InGaZnO4 in a low-density amorphous state at 5.53 g/cm³, O atom (neighbours Ga at 1.81 Å (which has 3 O), Zn at 1.89 Å (4 O), Zn at 1.97 Å (5 O); 2.59 Å from the defect) at an O vacancy (charge +1; the missing O was bonded to 1 In, 1 Ga and 1 Zn; nearest metals Ga at 1.9 Å, In at 2.1 Å, Zn at 2.7 Å, Zn at 2.8 Å and Zn at 3.4 Å) / r²SCAN (remark: not checked against measurements; a learned potential made the glass; it may ionize in a larger cell; this form is never the stable one in HSE06) / ¹⁷O isotropic hyperfine coupling constant -66.3 MHz / principal ¹⁷O HFCC (smallest in magnitude) -56.0 MHz / ¹⁷O HFC tensor principal value of intermediate magnitude -56.3 MHz / ¹⁷O hyperfine tensor eigenvalue of greatest magnitude -86.5 MHz